First-principles data

- tetragonal strontium scandium oxide (Sr3Sc2O6) (#139): evGW0 from r2SCAN evGW0 direct band gap 4.95 eV
- tetragonal ScRbSiO4 (#82): evGW0 from r2SCAN evGW0 direct band gap 7.48 eV